First-principles data

When germanium on the nitrogen site (GeN) in β-Si$_3$N$_4$ (P6$_3$/m, hexagonal) (charge -2, spin 1/2, on the N site with 3 Si at a mean 1.74 Å, about Cs symmetry, nucleus: Si with 4 N at 1.72 to 1.74 Å, 4.54 Å from the atom with the most spin) is calculated with r2SCAN on HSE06 geometries (remark: this charge is never the stable one), the Voronoi spin population of the atom is 0.021 electrons.
When (Ca, Hf) co-doped layered hexagonal GaN with 16.7% Ca and 16.7% Hf on the cation sites, layers held flat (stress-free, one quasi-random Ga32Ca8Hf8N48 cell) is calculated with r2SCAN meta-GGA (remark: not checked against measurements), the energy difference from the wurtzite phase, E − E$_{wurtzite}$ is 249.3 meV per formula unit.
When an In atom (neighbours O at 2.04, 2.11, 2.22 and 2.23 Å; H at 1.84 Å; nearest metal In at 3.14 Å; 1.84 Å from the defect) at an O vacancy holding one H (charge -1; as H on metal; the missing O was bonded to 2 In, 1 Ga and 1 Zn; nearest metals In at 1.8 Å, In at 1.9 Å, In at 2.7 Å, In at 3.3 Å and Ga at 3.6 Å) in amorphous In-Ga-Zn-O (In:Ga:Zn = 5:1:3) is calculated with LAK ΔSCF on r2SCAN geometries (remark: not checked against measurements; a learned potential made the glass; it may ionize in a larger cell; metals trap two of the electrons, and in HSE06 such forms are almost never as stable as charge +1; without the cell's charged background, about 0.2 eV higher per unit of positive charge), the indium 3d core-level binding energy minus its mean value in the film without defects is -0.06 eV.
When HfO$_2$ in the polar orthorhombic Pca2_1 structure with Y replacing 6.25% and Ce replacing 3.12% of the cations, charge-balanced by vacancies on 1.56% of the O sites (stress-free, one quasi-random Hf29Y2CeO63 cell, uniform polarization reversal with the polar and spacer layers swapping roles) is calculated with DFT-LDA (remark: not checked against measurements), the ΔE between final and initial polarization states, E$_{final}$ − E$_{initial}$, with dopants kept on their original sites is 22.8 meV per formula unit and the half the switched polarization along c is 49.0 μC cm⁻².
When an O atom (neighbours Ga at 1.87 Å (which has 4 O), In at 2.14 Å (5 O), In at 2.20 Å (4 O); 3.39 Å from the defect) at an O vacancy holding one H (charge 0; as H on metal; the missing O was bonded to 1 In, 1 Ga and 1 Zn; nearest metals Zn at 1.7 Å, Ga at 1.9 Å, In at 2.8 Å, Ga at 3.2 Å and Zn at 3.7 Å) in amorphous InGaZnO$_4$ with a low mass density of 4.75 g cm⁻³ is calculated with LAK on r2SCAN geometries (remark: not checked against measurements; a learned potential made the glass; it may ionize in a larger cell; this form is never the stable one in HSE06), the ¹⁷O isotropic hfcc is -86.0 MHz, the smallest-magnitude ¹⁷O A-tensor principal component is -79.0 MHz, the principal ¹⁷O HFCC (middle in magnitude) is -80.0 MHz and the largest-magnitude ¹⁷O A-tensor principal component is -99.0 MHz.
When Mo((CH3)3CN)2(CH3)Cl adsorbed on Mo(110) is calculated with RPBE//rev-vdW-DF2 (remark: the same calculation in rev-vdW-DF2 missed its lab check; a ligand is bound by another atom than usual), the energy of formation from Mo(s), CH$_4$(g), NH$_3$(g), HCl(g) and H$_2$(g) is 7.08 eV.
We ran rev-vdW-DF2 on HCl adsorbed on the Si-terminated NbSi$_2$(10$\bar{1}$2) surface and found that its ΔZPE of adsorption is 0.02 eV, its Bader net charge Q$_{ads}$ is -0.08 e, its adsorption-induced work function change at a coverage of one adsorbate per 1.53 nm² is 0.23 eV and its upper end of the adsorbate's harmonic vibrational spectrum is 2510 cm-1.
We ran ωB97M(2)//PBE0-D3(BJ) on the gas-phase reaction Ga(EtCp)3 → Ga(EtCp)2 + EtCp (remark: not checked against measurements) and found that its bond dissociation enthalpy, ΔH_298 is 265.3 kJ/mol.
When a neutral vacant niobium site (VNb) in NbC (Fm$\bar{3}$m, cubic) (removed Nb referred to the pure element) is calculated with RPBE on rescaled r2SCAN geometries (remark: not checked against measurements; the defect's cell may have distorted, which slightly raises its energy), the ΔE$_f$ is 4.35 eV.
When (001)-oriented polar orthorhombic Hf$_{0.5}$Zr$_{0.5}$O$_2$ (space group Pca2_1) between short-circuited titanium-terminated TiN(111) electrodes (8 cation planes thick, ordered alloy, rock-salt TiN strained to fit the film, abrupt single-domain model, polarization counted from cubic fluorite, with 1/2 N added for each outermost cation at its top interface, polarized toward the top interface) is calculated with r2SCAN+rVV10 (remark: not checked against measurements; a band edge is near the Fermi level in r2SCAN+rVV10, so carriers may spill into the film; the reference film became distorted at an interface), the top-contact Schottky barrier for electrons minus that of the stoichiometric contact is -0.22 eV.
When the bimolecular gas-phase insertion step SiH$_2$ + SiCl(CH$_3$)$_3$ → CH$_3$Si(CH$_3$)$_2$SiH$_2$Cl is calculated with ωB97M-V//ωB97X-D3(BJ), the Eckart tunnelling factor κ at 100 °C for the highest TS is 1, the Eckart tunnelling factor κ at 200 °C for the highest TS is 1, the Eckart tunnelling factor κ at 300 °C for the highest TS is 1 and the Eckart tunnelling factor κ at 400 °C for the highest TS is 1.
When the ZrFCl + F⁻ channel of DEA to gaseous ZrF$_2$Cl is calculated with PBE0-D3(BJ)//ωB97X-D3(BJ) (remark: not checked against measurements), the minimum energy thermochemically required for the reaction at 0 K is 3.52 eV.
When the reaction OH(surface) + HF(g) → F(surface) + H2O(g) on AlN(10-10), with one OH on each top Al and one H on each top N, after replacing 2.2 OH per nm² by F (0.93 nm² cell) is calculated with HSE06//r2SCAN+rVV10 (remark: not checked against measurements; the starting surface has a lower form), the mean differential reaction energy over the range from zero to this coverage is -0.48 eV and the average reaction energy from 1.1 per nm² to this coverage is -0.50 eV.
We ran B2GP-PLYP-D3(BJ)//ωB97X-D3(BJ) on H atom loss from gaseous CH$_2$FCH$_2$ to form C$_2$H$_3$F (parent molecule: 2-fluoroethyl radical) (remark: not checked against measurements) and found that its energy required to break the bond at T = 0 K is 1.37 eV.
When CH$_4$/h-BN (freestanding monolayer) (coverage 0.74 per nm², intact) is calculated with r2SCAN+rVV10, the minimum nonbonded C(ads)···N(surf) distance is 3.35 angstrom and the maximum change in C–H bond length upon adsorption is 0.002 angstrom.
When an O vacancy with added N near the interface of amorphous Al2O3 on amorphous InGaZnO4 (2.0 Å into the amorphous Al2O3 from interface 1) is calculated with r2SCAN meta-GGA (remark: one site in one model; a lower structure may be missing; includes a wider rearrangement of the stack; not checked against measurements), the passivation energy with respect to molecular N$_2$ for E$_F$ at midgap of amorphous InGaZnO$_4$ (exothermic < 0) is 1.99 eV and the passivation energy relative to NH$_3$ less 3/2 H$_2$, E$_F$ at midgap of amorphous InGaZnO$_4$ (negative if exothermic) is 2.98 eV.
We ran r2SCAN meta-GGA on tetragonal (P42/nmc) Hf0.5Zr0.5O2 with Ba on 3.12% of the cation sites and compensating vacancies on 1.56% of the O sites (clamped to the polar phase's (111) plane at -3% biaxial strain, in its own lowest orientation, one quasi-random Zr16Hf15BaO63 cell) (remark: not checked against measurements; the tetragonal cell is distorted, and is tetragonal only on average) and found that its short lattice constant of the pseudocubic cell is 5.159 angstrom, its length of the middle pseudocubic axis is 5.170 angstrom and its longest pseudocubic lattice parameter is 5.285 angstrom.
We ran r2SCAN on r2SCAN+rVV10 geometries on reacted NH2 (split into NH (on W) and H (on W)) on bare W(110) slab (coverage 0.88 per nm²) (remark: other products may be lower) and found that its adsorbate-modified work function is 4.60 eV.
When the initial uptake of bis(ethylcyclopentadienyl)ruthenium after the inhibitor butylphosphonic acid (100 Pa; a full layer wherever it stays) on bare TiN(100) versus methylated amorphous SiO2 (a model of SiOCH), with 2.8 Si-CH3 and 1.4 OH per nm² (precursor at 10 Pa) is calculated with transition-state theory on rev-vdW-DF2//r2SCAN+rVV10 (no better than guessing on published processes) (remark: this method missed its lab check on sticking probabilities; first steps on ideal surfaces, not a film's selectivity; one patch of a glass that a learned potential made; the slab may have a lower form; this approach missed its lab check on selectivity; uptake on TiN(100) may be too low), the log₁₀ of the uptake-rate ratio of TiN(100) to SiOCH at 150 °C is -93.8, the log₁₀ of the uptake-rate ratio of TiN(100) to SiOCH at 250 °C is -76.1 and the log₁₀ of the uptake-rate ratio of TiN(100) to SiOCH at 350 °C is -63.8.
When the tetragonal P42/nmc phase of HfO$_2$ with Y (12.5% of cation sites) and Si (6.25% of cation sites), charge-balanced by vacancies on 3.12% of the O sublattice (stress-free, one quasi-random Hf26Y4Si2O62 cell) is calculated with r2SCAN+rVV10 (remark: not checked against measurements; the tetragonal cell is distorted, and is tetragonal only on average; the cell is held, and may deform if free), the mean optical dielectric constant is 4.51.
When a single Ru adatom on free-standing pristine monolayer 1H-WSe$_2$ under 6% biaxial tensile strain is calculated with r2SCAN+rVV10 (remark: not checked against measurements), the energy barrier for passing through the monolayer from its lowest-energy site is 1.25 eV.
We ran RPBE//r2SCAN+rVV10 on the etch step (*O)SiF3 + HF(g) → *OH + SiF4(g) (HF breaking the last Si-O back bond; once the site has reacted with 2 HF) on a-SiO$_2$ surface, OH coverage 4.1 nm⁻² (at a site where one Si atom starts bonded to F at 1.56, F at 1.57, F at 1.57, O at 1.60 Å, 1.45 nm² cell) (remark: r2SCAN+rVV10 missed its lab check on barriers; a lower path may exist; one patch of a glass that a learned potential made; one site of one small amorphous model; the surface is metastable, as it has a lower form) and found that its energy barrier from the adsorbed state is 1.38 eV, its transition-state energy relative to the separated reactants is 1.12 eV and its E$_{TS}$ − E$_{products}$(ads) is 1.42 eV.
We ran r2SCAN meta-GGA on P substituting for Al at the metastable form of the coincidence interface of IrAl(110) with O-terminated α-quartz SiO2(0001) (one solute atom per 1.27 nm², matched at 10:6 surface cells, rotated by 0°, SiO2 strained by 1.4% and -0.6%) (remark: not checked against measurements; an idealized interface, with no sites tried inside the SiO2; the partner has distorted; the clean interface may be only metastable; the host has moments that may be an artifact) and found that its E$_{seg}$ at the most stable segregation site, relative to a substitutional site in bulk IrAl (negative if bound) is -3.06 eV.
We ran r2SCAN+rVV10 on the reaction Si-O + H2O → Si-OH + H-O of one molecule with one Si-O bond in a-Zn$_2$SiO$_4$ (at one 1.65 Å bond picked as typical, with the attacked Si bonded to 4 O, and the leaving O to 1 Si and 2 Zn at angles of 117° and 134° to the bond) (remark: this method missed its lab check on reaction energies; a learned potential made the glass; other bonds change too; the search is unsure in glasses with a metal) and found that its energy of the product minus that of the free molecule plus the empty glass is 0.31 eV.